Calculated properties

## Hf2PSe (R3m, No. 160)
r²SCAN results
formation energy per atom: -1.29 eV per atom